First-principles data

Calculations on the (112) face of YPdCd2 [Cmcm, #63] with r2SCAN yield a work function φ of 3.91 eV.

Calculations on the (150) surface of TiReB [Cmcm] with r2SCAN yield a work function φ of 4.68 eV.

Calculations on the (001) face of TmCoB [P4/nmm, #129] (spin-unpolarized) with r2SCAN yield a work function φ of 3.42 eV.

With r2SCAN, we obtain for the (01-18) surface of Fe4RhGa2 [R-3m] a work function φ of 4.18 eV.

With r2SCAN, we obtain for the (100) face of cubic perovskite SrTaO3 a work function φ of 2.48 eV.

Calculations on the (10-10) face of Zr2O [P-31m, #162] with r2SCAN yield a work function φ of 3.17 eV.

Calculations on the (10-11) face of La2Rh2Zn15 [R-3m, #166] with r2SCAN yield a work function φ of 3.65 eV.

With r2SCAN, we obtain for the (201) surface of Ta2Nb2C3 [C2/m] a work function φ of 3.48 eV.

Calculations on the (210) surface of C15 HfNi2 [Fd-3m] (no spin) with PBEsol yield a work function φ of 4.10 eV.

With r2SCAN, we obtain for the (01-18) surface of Zr4BN3 [R-3m] a work function φ of 2.93 eV.

With r2SCAN+rVV10, we obtain for the (110) face of YZr4N4 [I4/m, #87] a work function φ of 2.65 eV.

With r2SCAN, we obtain for the (211) surface of Cd2Sb2O7 [Fd-3m] a work function φ of 6.96 eV.

With r2SCAN, we obtain for the (111) surface of TiTaN [Cmmm] a work function φ of 3.33 eV.

Calculations on the (103) surface of YMnIr [Imma] with r2SCAN yield a work function φ of 3.60 eV.

With r2SCAN, we obtain for the (331) face of Co2GaGe [Fm-3m, #225] a work function φ of 4.67 eV.

With r2SCAN+rVV10, we obtain for the (100) surface of RuVTe3 [P21/m] a work function φ of 4.73 eV.

Calculations on the (20-25) face of Mg2Ni3P [R-3m, #166] (spin-unpolarized) with r2SCAN yield a work function φ of 3.88 eV.

With r2SCAN, we obtain for the (110) face of CsCl-type VMn a work function φ of 4.51 eV.

With r2SCAN, we obtain for the (331) face of FeCo [Fd-3m, #227] a work function φ of 4.45 eV.

With r2SCAN, we obtain for the (102) face of Pd5Sn2 [Pnma, #62] a work function φ of 4.50 eV.

Calculations on the (130) face of Zr3Ge [P42/n, #86] with r2SCAN yield a work function φ of 3.30 eV.

With r2SCAN+rVV10, we obtain for the (105) face of LaSc4Au5 [P4/mmm, #123] a work function φ of 3.54 eV.

With r2SCAN, we obtain for the (001) surface of Cr4Al [I4/m] a work function φ of 3.86 eV.

Calculations on the (100) face of RhGa5 [I4/mcm, #140] with r2SCAN yield a work function φ of 4.22 eV.

With r2SCAN, we obtain for the (001) face of PrMnSi [P4/nmm, #129] a work function φ of 2.48 eV.

Calculations on the (21-30) face of SrNi2Pt3 [P6/mmm, #191] with r2SCAN yield a work function φ of 3.78 eV.

With r2SCAN, we obtain for the (130) face of Ca2Pt4Zn3 [Cmce, #64] a work function φ of 3.75 eV.

Calculations on the (310) surface of NaWO3 [Pm-3m] with r2SCAN yield a work function φ of 3.87 eV.

With PBEsol, we obtain for the (100) face of TiOF [P21/c, #14] a work function φ of 3.87 eV.

Calculations on the (101) face of LaCu [Pnma, #62] with r2SCAN yield a work function φ of 2.37 eV.

With r2SCAN, we obtain for the (031) face of ZrVW [Imma, #74] a work function φ of 3.59 eV.

Calculations on the (101) face of TlCu4Se3 [P4/mmm, #123] with r2SCAN yield a work function φ of 4.54 eV.